CO2 (space group P42/mnm), at 2 GPa | r2SCAN+rVV10 (remark: doubtful) | orientationally averaged effective hole mass (harmonic average) 2.201 m0
BaHgIn (space group C2/m), on the lattice of BaZnIn | r²SCAN | density of states within about 0.2 eV of the Fermi energy 0.623 states/eV per atom
orthorhombic intermetallic Sr2Rh2Ru (space group Immm) | MVS | density of states within about 0.2 eV of the Fermi energy 0.610 states/eV per atom | spin polarisation near the Fermi level -13.54 % | largest single-site spin moment (m_max) 1.219 μB
monoclinic hafnium ruthenium germanide Hf2RuGe (space group P21/m) | SevenNet-0 (machine-learned potential) | lowest zone-centre optic mode frequency (negative when imaginary) 50.95 1/cm
monoclinic hafnium tantalum tin sulfide HfTaSnS6 (space group Cm) | r2SCAN+SOC | density of states within about 0.2 eV of the Fermi energy 0.239 states/eV per atom
orthorhombic vanadium iron boride VFe2B4 (space group Immm) | SevenNet-0 (machine-learned potential) | incompressibility 259 GPa
tetragonal intermetallic HfTiRuNi (space group P4mm) | r²SCAN | density of states within about 0.2 eV of the Fermi energy 0.772 states/eV per atom | mean Fermi speed 3.522 10⁵ m/s
trigonal intermetallic PtCu2 (space group P-3m1) | LAK | cell volume per atom 13.7 Å^3/atom
cubic intermetallic IrAl (space group P213) | CHGNet 0.3.0 (machine-learned potential) | cell volume per atom 14.1 Å^3/atom
Hf8Co3Cu (space group C222) | PET-OMat-S (machine-learned potential) (remark: without LO-TO splitting) | highest Γ-point phonon frequency 216 1/cm
trigonal Ge3TeSSe4 (space group P3m1) | HSE06+D3(BJ) | density of states within about 0.2 eV of the Fermi energy 0.179 states/eV per atom
Ti4N3SO (space group Cm), +0.8% biaxial strain in the (001) plane | r²SCAN | first-shell N bond distance (max.) 2.223 Å | (001) out-of-plane strain -0.466 %
orthorhombic intermetallic SrPd2In (space group Pmma), under biaxial strain of +2% in the (001) plane | r²SCAN | first-shell Pd bond distance (max.) 3.504 Å | (001) out-of-plane strain -1.573 %
orthorhombic S (space group Cmcm) | TASK | theoretical minimum direct energy gap 2.066 eV
tetragonal hafnium iridium silicide Hf2IrSi2 (space group P4/mbm) | GGA-PBEsol | lowest zone-centre optic mode frequency (negative when imaginary) 88.83 1/cm
B1 RbF, +1% uniaxial strain parallel to [001] | GW (G0W0@PBE) | theoretical minimum direct energy gap 9.148 eV [expt.: unstrained RbF (Fm-3m): band gap = 10.4 eV]
orthorhombic Cs2Rb2NiPdSe4 (space group Pmm2) | GGA-PBEsol | conduction-band effective mass 0.92 m0
AgInPb5 (space group P4/mmm) | PET-MAD-S 1.6 (machine-learned potential) | elastic stiffness coefficient c44 10.17 GPa | Poisson's ratio from the Hill-averaged bulk and shear moduli 0.401 | longitudinal sound speed in the polycrystalline material 2.350 km s⁻¹ | transverse elastic wave velocity in the polycrystal 0.955 km s⁻¹ | θ_D from the mean sound velocity 103.2 K
tetragonal niobium cobalt germanide NbCo4Ge6 (space group I-42m) | GGA-PBEsol | cell volume per atom 14.3 Å^3/atom
cubic intermetallic PdAgZnGa (space group F-43m) | optB88-vdW | cell volume per atom 15.9 Å^3/atom
Ru2Ni3Ag3 (space group Pmm2) | GGA-PBEsol | net spin moment 0.63 Bohr magnetons per atom
TaAg3 (space group P-6m2) | PET-OMat-S (machine-learned potential) | incompressibility 109 GPa
orthorhombic intermetallic Nb8Fe (space group Fmmm), at 4 GPa | r²SCAN | first-shell Fe bond distance (max.) 2.749 Å | volume change -2.087 %
orthorhombic MgSbF5 (space group Immm) | PET-MAD-S 1.6 (machine-learned potential) (remark: without LO-TO splitting) | highest Γ-point phonon frequency 582 1/cm